First-principles data

crystal & symmetry & system & functional & remark & result & measured \\
\hline
mullite-type YMn2O5 & - & - & HSE06 & - & calculated bandgap energy 3.18 eV & optical gap 1.21 eV \\
tetragonal LaAlSi & I4$_1$md, no. 109 & (101) facet & r²SCAN & - & surface energy per unit area 1.21 J/m^2 & - \\
triclinic LiBeBO$_3$ & P$\bar{1}$, no. 2 & - & r²SCAN & - & optical dielectric constant calculated with r2SCAN 2.63 & - \\
hexagonal Zr$_5$Sn$_3$Se & P6$_3$/mcm, no. 193 & (30$\bar{3}$4) facet & r²SCAN & - & work function 3.86 eV & - \\
trigonal Cu$_2$Zn & P$\bar{3}$m1, no. 164 & - & r²SCAN & - & formation energy per atom -0.04 eV per atom & - \\
rhombohedral Sc$_4$NiIr$_2$ & R$\bar{3}$m, no. 166 & - & r²SCAN & - & formation energy per atom -0.85 eV per atom & - \\
monoclinic InV$_3$O$_9$ & C2/c, no. 15 & - & r²SCAN+rVV10 & - & cell volume per atom 16.3 Å3/atom & - \\
monoclinic VTe2 & C2/m & - & r²SCAN+rVV10 & the magnetic order is undecided & magnetic moment per atom 0.50 μB per atom & - \\
orthorhombic MgPtIn & Pnma, no. 62 & - & RPBE & −0.29 eV and −0.34 eV on other faces & energy of hydrogen adsorption with the revised Perdew–Burke–Ernzerhof (RPBE) functional 0.04 eV & - \\
monoclinic Ni$_3$Ge$_4$ & C2/m, no. 12 & - & r²SCAN & - & shear modulus μ 54 GPa; Young modulus 144 GPa & - \\
monoclinic Zr$_6$ON$_5$ & C2/m, no. 12 & - & r²SCAN & - & density 7.25 g/cm^3; formation energy ΔE$_{cp}$ relative to the most competing phases 53 meV atom⁻¹; cohesive energy 7.14 eV per atom; DOS at E$_F$ 0.37 per eV per atom & - \\
rhombohedral Mn$_4$Fe$_3$Al & R$\bar{3}$m, no. 166 & (10$\bar{1}$1) facet, slab: large & RPBE & - & energy of carbon adsorption with the revised Perdew–Burke–Ernzerhof (RPBE) functional 1.06 eV; energy of oxygen adsorption with the revised Perdew–Burke–Ernzerhof (RPBE) functional -1.09 eV; difference in energy of adsorption (C minus O) at the GGA-RPBE level 2.15 eV & - \\